First-principles data

With LDA, we obtain for Ni3CuPtNb in #160 (remark: doubtful: it includes the strain energy of another functional's geometry) an E_mix (ref. NbPtCu4 and NbPtNi4, both F-43m) of 1.108 meV per atom.